Formula & Symmetry & System & Method & Remark & Highest Γ-point phonon frequency [cm-1] \\
\hline
CsKCd2P2 & P-3m1 & - & PET-OMat-S (machine-learned potential) & without LO-TO splitting & 252 \\
Pt$_{3}$TeS$_{2}$Se$_{3}$ & Cm & - & r2SCAN+D3(BJ) & without LO-TO splitting & 323 \\
ZnHgS$_{2}$ & P3m1 & - & Stillinger-Weber (force field) & without LO-TO splitting & 450 \\
Bi4P2S3 & P-3m1 & on the lattice of Bi4As2S3 & rVV10 & without LO-TO splitting & 245 \\
Al$_{4}$CuW & I4/mmm & - & PBEsol & without LO-TO splitting & 414 \\
MgO2 & Pa-3 & -3% biaxial strain in the (001) plane & optB88-vdW & without LO-TO splitting & 873 \\
PtSrGe$_{3}$ & I4mm & on the lattice of SrNiGe3 & r2SCAN & without LO-TO splitting & 260 \\
GaInCu$_{2}$O$_{4}$ & P2/m & - & PET-OMAD-S (machine-learned potential) & without LO-TO splitting & 674 \\
Ca$_{6}$Se$_{3}$TeS$_{2}$ & C2/m & - & r2SCAN & without LO-TO splitting & 252 \\
SnGe$_{4}$C & I-4m2 & at 1 GPa & LDA & without LO-TO splitting & 514 \\
Ni$_{4}$Sr$_{3}$BaSi$_{4}$ & I4mm & +1.5% biaxial strain in the (100) plane & r2SCAN & without LO-TO splitting & 355 \\
Y2Ag2Se3S & Cm & at 2 GPa & PBEsol & without LO-TO splitting & 287 \\